Simulation summary

[PET-OMat-S+D3(BJ) (machine-learned potential)] TeBr (C2/m), +1.12% shear strain between [010] and [100]: E_strain = 0.216 meV per atom, tangential stress = 0.195 GPa
[HSE06] Cs2KYBr6 (Fm-3m), +2.4% biaxial strain in the (001) plane: volume per atom = 43 Å3/atom